Computed values

formula; symmetry; system; theory; result
half-Heusler HfNiSn; F-43m; -; GW (G0W0 from PBEsol); computed direct band gap 1.798 eV
Co3PtNi3; R3m; +2% uniaxial strain along [0001]; PBEsol; ⟨ε⊥⟩ -0.400 %
Co3Cu3Sn2; Pmm2; -; MACE-MPA-0 (machine-learned potential); "polycrystalline shear modulus in the Voigt-Reuss-Hill approximation 47.09 GPa; Hill-averaged Young's modulus 126.5 GPa; Poisson's ratio (Hill) 0.343; polycrystalline longitudinal elastic wave velocity vl 4.601 km/s; polycrystalline shear wave velocity 2.250 km/s; θD^el 316.0 K"
ZnSn3O4; P4mm; -; HSE06; computed direct band gap 1.853 eV